First-principles data

Compound, Space group, Theory, Remark, Result
zinc selenide (110) (F-43m) covered by YPd3(110) (Pm-3m), -, r2SCAN+rVV10 with HSE06 band edges, this method failed a lab check: a barrier's change between two metals on one substrate, ΦBn 0.998 eV; ΦBp 1.34 eV
Cu2CdSiTe4(001) (I-42m) on top of zinc telluride (100) (F-43m), -, r2SCAN+rVV10, -, W_sep 0.914 J m⁻²; minimum interfacial distance 2.54 angstrom; potential step due to the interface dipole -0.676 eV
TaNb2Te6, "C2/m, #12", r2SCAN+rVV10, -, heat of formation -0.5 eV atom⁻¹
R-3m Sb2Te3(0001) on R-3m RbHoS2(11-20), -, r2SCAN+rVV10 with HSE06 band edges, 4f levels left out, barrier height for holes going from Sb2Te3 to RbHoS2 0.899 eV; barrier height for electrons going from RbHoS2 to Sb2Te3 -2.04 eV
two-layer Mg3Si2O5(OH)4, -, r2SCAN+rVV10, -, interlayer distance between facing atomic planes 2.11 angstrom
I4/mmm Cs2HgO2(101) on P4/nmm PrOBr(001), -, r2SCAN+rVV10, -, W_sep 0.165 J m⁻²; minimum interfacial distance 3.77 angstrom; potential step due to the interface dipole -0.373 eV
gallium selenide (0001) (P-6m2)/gallium nitride (0001)A (P6_3mc), -, r2SCAN+rVV10 with HSE06 band edges, -, barrier height for holes going from GaSe to GaN 2.23 eV; barrier height for electrons going from GaN to GaSe 0.809 eV
copper(111) (Fm-3m) on top of gadolinium tantalate (010) (P2/c), -, r2SCAN+rVV10, -, minimum interfacial distance 2.09 angstrom; potential step due to the interface dipole 0.974 eV